Q: What does r²SCAN+D3(BJ)-ATM give for VSrP₂O₈ [C2/m, #12] (remark: doubtful)?
A: The hole effective mass (harmonic mean over directions) is 3.180 m_0.

Task: estimate the DFT (r2SCAN) result for Li2Na2HfTe4 [C222] (remark: doubtful).
Answer: hole effective mass (harmonic mean over directions) 2.702 m_0

Q: What does DFT (LDA) give for Sn₃S₄Se₂ [C2/m, #12]?
A: The hole effective mass (harmonic mean over directions) is 0.520 m_0, the isotropic shear modulus μ (Hill approximation) is 23.48 GPa, the E_VRH is 58.73 GPa and the ν_VRH is 0.250.

Q: What does DFT (LDA) give for SnCaTe₂ [R3̄m, #166]?
A: The hole effective mass (harmonic mean over directions) is 0.185 m_0.

Task: estimate the DFT (PBEsol) result for InGaAl6N8 [P3m1].
Answer: hole effective mass (harmonic mean over directions) 0.784 m_0, isotropic shear modulus μ (Hill approximation) 102.1 GPa, E_VRH 259.3 GPa, elastic stiffness constant C11 337.3 GPa and elastic stiffness constant C12 124.8 GPa

Task: estimate the LDA+SOC result for Zn₃Se₂Te [I4̄m2, #119].
Answer: hole effective mass (harmonic mean over directions) 0.138 m_0

Q: What does SOGGA give for Sc₄Ba₃O₉ [R3̄, #148] (remark: doubtful: the cell's symmetry or starting geometry may have kept it from a lower structure)?
A: The hole effective mass (harmonic mean over directions) is 1.206 m_0.

Task: estimate the r²SCAN+D3(BJ) result for InAl₄CuO₈ [R3m, #160] (remark: doubtful).
Answer: hole effective mass (harmonic mean over directions) 5.410 m_0